crystal & case & functional & remark & defect segregation energy, E_seg, from the NiSi bulk to the boundary (negative for attraction) [eV] \\
\hline
diffusion of the Si self-interstitial along the coincidence interface of Pnma NiSi(010) with Ta-terminated WC-type TaN(0001) & matched at 5:19 surface cells, rotated by 7.4°, TaN strained by 3.5% and -3% & DFT-r2SCAN & this method missed its lab check; an idealized interface; may depend on the cell's width; the defect's lowest form includes an antisite, and might come apart & -2.64 \\
diffusion of the interstitial F along the (011) twin boundary in MnP-type NiSi & - & RPBE & not checked against measurements; some host atoms leave their sites in the lowest form & -0.53 \\